DFT results

Mg3YPd4 [P4/mmm] by PET-OMAD-S (machine-learned potential) → shear modulus (Hill average) 22.65 GPa, Young's modulus (Hill average) 62.94 GPa, elastic constant C11 144.7 GPa, elastic constant C12 47.38 GPa, elastic constant C13 89.81 GPa, elastic constant C33 113.0 GPa
HgBe2S2Se [R3m, No. 160] by PBEsol (remark: without LO-TO splitting) → top optical phonon 589 cm-1
ordered MgS0.8Te0.2 [I-4m2, No. 119], (001)-plane biaxial strain: -2% by r2SCAN+D3(BJ)-ATM → static permittivity 6.5
YHfPt4Si2 [P-6m2], on the lattice of YHfPt4Ga2 by LDA → density of states within about 0.2 eV of the Fermi level 0.184 states/eV per atom
Rb2MgGeTe4 [I-42m, No. 121], (100)-plane biaxial strain: +0.8% by PBEsol (remark: doubtful) → static permittivity 10.0
Mg2Zn2SSe3 [R3m, No. 160], in the unit cell of Cd2Zn2SSe3 by MACE-MPA-0 (machine-learned potential) (remark: without LO-TO splitting) → top optical phonon 331 cm-1
Ga6N5As [P31m, No. 157] by r2SCAN → hole mass (harmonic mean over directions) 0.394 m_e
CaTe [P63/mmc, No. 194], uniaxially strained by +0.5% along [1-100] by r2SCAN (remark: without LO-TO splitting) → top optical phonon 251 cm-1
HfTaV [Imma, No. 74] by PBEsol → bulk modulus 160 GPa
Li2AlGaI8 [C2, No. 5] by HSE06 (remark: doubtful: it includes the strain energy of another functional's geometry) → energy of mixing from LiGaI4 and LiAlI4 in the I-4 structure 0.025 meV/atom
LaNiGa3 [I4mm, No. 107] by HSE06 → energy of formation -0.69 eV/atom
Ta2NbVS8 [Pmm2, No. 25] by rVV10 → net moment 0.15 μB/atom